Computed values

orthorhombic vanadium(IV) oxide (VO2) (space group Pmc21)
functional: revTPSS
remark: not the ground state
net moment: 0.00 μB/atom

tetragonal Cs2FeCl4 (space group I4/mmm)
functional: GGA-PBE
net moment: 0.57 μB/atom

Sr2RuSnO6 (space group P4/mmm), at 8 GPa
functional: r²SCAN
remark: not the ground state; doubtful
net moment: 0.20 μB/atom

monoclinic Fe4CoNi (space group Pm), +6.75% shear strain between [100] and [010]
functional: vdW-DF-C09
net moment: 2.04 μB/atom

DyPtBi (space group F-43m), -2.25% biaxial strain in the (001) plane
functional: GGA-PBE
remark: doubtful: the cells may be in different spin or electronic states, so their differences needn't come from the stated change
net moment: 1.59 μB/atom

RhCo (space group P-6m2), +1.5% biaxial strain in the (11-20) plane
functional: GGA-PBEsol
net moment: 1.22 μB/atom

orthorhombic Fe4Ni (space group Fmmm), +2% biaxial strain in the (001) plane
functional: GGA-PBEsol
net moment: 1.96 μB/atom
lab value: unstrained Fe0.8Ni0.2 (alloy): saturation moment per atom 2.22 μB

cubic PdCuCoSn (space group F-43m), at 5 GPa
functional: GGA-PBEsol
remark: doubtful
net moment: 0.29 μB/atom

monoclinic Li2BiCoO4 (space group Cm)
functional: PBE+U
net moment: 0.00 μB/atom

trigonal CdCu2O3 (space group P3m1)
functional: RPBE
net moment: 0.26 μB/atom

tetragonal Co2Cu (space group I4/mmm)
functional: GGA-PBEsol
net moment: 1.15 μB/atom

trigonal Mn2Sb2Te5 (space group P-3m1), +0.75% uniaxial strain along [11-20]
functional: PBE+D3(BJ)
net moment: 1.07 μB/atom